Simulation summary

Calculations on Cu4TiTe4(112) in I-42m (outermost layer Ti, subsurface 4 Te, from the bulk band edges) with r²SCAN yield an EA of 3.17 eV. Calculations on a La dopant on a Sr site (La_{Sr}) in SrSc2F8 in C2/m (in the growth that favours it most) with r²SCAN with HSE06 band edges (remark: further charges may be stable) yield a formation energy for EF in the middle of the band gap of -2.73 eV. Calculations on a substitutionally disordered alloy of GaN1−xPx (x = 0.033) in P6_3mc with HSE yield a bandgap calculated with spin–orbit coupling (SOC) of 2.92 eV and a theoretical bandgap bowing coefficient b of 7.75 eV. Calculations on Ti on Hf's site next to a vacancy of Si in HfSiO4 in I41/amd with PBE0 (remark: Ti_Hf–v_Si(-4) may not be converged; Ti_Hf–v_Si can rearrange into a lower defect; v_Si(-4) may not be converged; v_Si can rearrange into a lower defect) yield a binding energy (positive means attraction) for Ti_{Hf}^0 + V_{Si}^4- ⇌ (Ti_{Hf}-V_{Si})^4- of 1.20 eV.